DFT results

Within HSE06-D3(BJ)//r2SCAN+rVV10, the reaction O-SiHCl2* + H → O-SiCl2* + H2 (hydrogen abstraction by a radical; following O-H* + SiHCl3 → O-SiHCl2* + HCl; the grafted Si is bonded to one O of the surface) on α-cristobalite SiO₂(101) at a hydroxyl coverage of 4.9 nm⁻² (one OH per silanol Si) (1.63 nm² cell) (remark: not checked against measurements) is found to have an activation barrier (from the adsorbed state) of 0.10 eV, a transition-state energy (relative to the separated reactants) of 0.09 eV, a reverse barrier (from the adsorbed products) of 0.67 eV and an overall barrier (largest rise from any state to a later one, desorption included) of 0.10 eV.
The reaction SiH3Cl(g) → SiH2Cl* + H* (dissociative adsorption) at two neighbouring top atoms (bare Si and bare Si) on otherwise H-terminated Si(111) (1.15 nm² cell) was studied in r2SCAN+rVV10 (remark: this method missed its lab check on barriers), where its activation barrier (from the adsorbed state) equals 0.09 eV, its transition-state energy (relative to the separated reactants) equals -0.18 eV, its reverse barrier equals 2.35 eV and its overall barrier (largest rise from any state to a later one) equals 0.09 eV.
Within r2SCAN+rVV10, the reaction SiCl3* → SiCl2* + Cl* (decomposition of an adsorbed fragment; the group's Cl moves to a surface Ge atom that is two bonds from its site, and its Si atom bonds to a surface Ge atom that is two bonds from its site) at the two atoms of one dimer (Ge-SiCl3 and Ge-Cl) on otherwise bare Si(001)-2×1 with a single-atomic-layer Ge termination (2.36 nm² cell) (remark: this method missed its lab check on barriers; a state with two lone dangling bonds may have a lower, spin-polarized form) is found to have an activation barrier of 1.31 eV and a reverse barrier of 1.04 eV.
Within rev-vdW-DF2//r2SCAN+rVV10, the reaction N-H* + HfCp2Me2 → N-Hf(C5H5)Me2* + CpH (HfCp2Me2 = bis(cyclopentadienyl)dimethylhafnium) on non-crystalline Si₃N₄ with 4.3 surface NH₂ and 4.3 surface NH per square nanometer (1.16 nm² cell) (remark: r2SCAN+rVV10 missed its lab check on barriers; an approximate top, which may be no true saddle; its edge-sharing tetrahedra may be unusually reactive; one patch of a glass that a learned potential made; the slab has a lower form) is found to have an activation barrier (from the adsorbed state) of 1.99 eV and a transition-state energy (relative to the separated reactants) of 1.26 eV.
The ligand transfer F* + SiHCl(CH3)2 → H* + SiFCl(CH3)2, which hands H to a top Al atom (originally bonded to 3 O and 3 F) on fluorinated α-Al₂O₃(0001) with 15.3 F/nm² (1.37 nm² cell) was studied in RPBE//r2SCAN+rVV10 (remark: r2SCAN+rVV10 missed its lab check on barriers), where its activation barrier (from the adsorbed state) equals 3.53 eV, its transition-state energy (relative to the separated reactants) equals 3.70 eV, its reverse barrier (from the adsorbed products) equals 3.09 eV and its overall barrier (largest rise from any state to a later one, desorption included) equals 3.70 eV.
Within r2SCAN+rVV10, the reaction N-H* + MoO2Cl2 → N-MoOCl2(OH)* on NH-functionalized TiN(111) with all sites of the next N plane taken by NH (0.93 nm² cell) (remark: this method missed its lab check on barriers; crowded by its periodic images; the adsorbed molecule is an ion) is found to have an activation barrier (from the adsorbed state) of 0.67 eV.
Within optB88-vdW//r2SCAN+rVV10, the reaction F* + aniline → NHPh* + HF on amorphous HfO₂ bearing 6.7 fluorine atoms per square nanometer (1.19 nm² cell) (remark: r2SCAN+rVV10 missed its lab check on barriers; includes a rearrangement of the surface; one patch of a glass that a learned potential made; the slab has a lower form) is found to have an activation barrier (from the adsorbed state) of 2.20 eV.
Within HSE06-D3(BJ)//r2SCAN+rVV10, the reaction Cl* + H* → HCl(g) (recombinative desorption) at neighbouring atoms of two dimers in one row (Si-Cl and C-H) on otherwise H-terminated Si(001)-(2×1) (2.36 nm² cell) (remark: r2SCAN+rVV10 missed its lab check on barriers; a higher saddle may lie on the way; a lower path may exist; other bonds change too; the saddle may be that of another motion; the surface rearranged as it relaxed) is found to have an activation barrier of 3.47 eV, a reverse barrier (from the adsorbed products) of 0.06 eV and an overall barrier (largest rise from any state to a later one, desorption included) of 3.72 eV.